| Crystal | Symmetry | System | Theory | Remark | Result |
|---|---|---|---|---|---|
| zinc blende indium(III) phosphide | - | defect pair of substitutional B on the In site and an interstitial H atom (B_In–Hᵢ), charge 0, spin 1/2, about C3v symmetry, nucleus: H with 1 B at 1.27 Å, part of the defect, 1.94 Å from the atom with the most spin | HSE06 | this charge is never the stable one | A_iso(¹H) 53.9 MHz; electron–nuclear dipolar coupling A_dip of ¹H (A∥ = A_iso + 2A_dip) 23.9 MHz; site spin magnetisation (Voronoi-cell integration) 0.124 electrons; s contribution to the site's PAW-sphere spin magnetisation 0.015 electrons; p contribution to the site's PAW-sphere spin magnetisation 0.012 electrons |
| ordered Hf₀.₅Zr₀.₅O₂ | No. 7 | defect pair of substitutional Ti on the Hf site and an interstitial H atom (Ti_Hf–Hᵢ), polar orthorhombic phase, Hf and Zr in alternate (001) planes, charge -3, spin 1, about C1 symmetry, nucleus: H with 1 Hf at 1.97 Å, 1 Zr at 1.97 Å and 2 O at 2.15 to 2.17 Å, part of the defect, 2.64 Å from the atom with the most spin | r2SCAN on HSE06 geometries | - | A_iso(¹H) -1.10 MHz; electron–nuclear dipolar coupling A_dip of ¹H (A∥ = A_iso + 2A_dip) 3.90 MHz; site spin magnetisation (Voronoi-cell integration) 0.019 electrons |
| monoclinic zirconium oxide | No. 14 | defect pair of substitutional Al on the Zr site and an interstitial H atom (Al_Zr–Hᵢ), charge +1, spin 1/2, about C1 symmetry, nucleus: H with 1 O at 0.97 Å, part of the defect, 3.08 Å from the atom with the most spin | DD-PBE0 on HSE06 geometries | a lower, rearranged state exists | A_iso(¹H) -0.72 MHz; electron–nuclear dipolar coupling A_dip of ¹H (A∥ = A_iso + 2A_dip) 2.15 MHz; site spin magnetisation (Voronoi-cell integration) 0.000 electrons |